At the N12 level, In$_{4}$Se$_{3}$S (space group No. 6) (remark: doubtful: it includes the strain energy of another functional's geometry) shows an enthalpy of formation of -0.4 eV atom⁻¹. At the r2SCAN meta-GGA level, SrCaW$_{2}$O$_{8}$ (space group No. 3) shows an enthalpy of formation of -2.8 eV atom⁻¹. At the r²SCAN+SOC level, HfNbN$_{2}$ (space group No. 57) (remark: doubtful: it includes the strain energy of another functional's geometry) shows an enthalpy of formation of -1.6 eV atom⁻¹. According to HSE06 hybrid DFT, Mn$_{2}$FeAl$_{3}$ (space group No. 123) (remark: doubtful: it includes the strain energy of another functional's geometry) has an enthalpy of formation of 0.1 eV atom⁻¹.